Calculated properties

H-saturated Si(100)-2×1 (two H per dimer, one on each Si), band of the twist of CH2 bonded to C and Si (mixed with the rock of CH3 bonded to C; the higher in wavenumber of 2 such; one mode per cell) at the reacting site after the step Si-H* + Si(nPr)Cl3 → Si-Si(nPr)Cl2* + HCl, cell covering 1.2 square nanometres by rev-vdW-DF2 (remark: not checked against measurements; the product may have lower forms) -> per-cell infrared absorption intensity for light polarized normal to the surface 1.0 km/mol
α-cristobalite SiO2(101) with a single-silanol density of 4.9 nm⁻², band of the symmetric N-C stretch of CH3 bonded to N (one mode per cell) at the reacting site before the step O-Hf(C5H5)(NMe2)(OH)* + H2O → O-Hf(C5H5)(OH)2* + HNMe2 (earlier: HfCp(NMe2)3 binds at O-H and loses NMe2 as HNMe2, then H2O replaces the grafted group's NMe2 with OH, releasing HNMe2), cell covering 1.6 square nanometres by DFT (PBEsol) (remark: not checked against measurements) -> per-cell infrared absorption intensity for light polarized normal to the surface 65 km/mol